DFT results

BeLiO4P in I-4, tetragonal by r2SCAN meta-GGA -> atomic volume 9.9 Å³/atom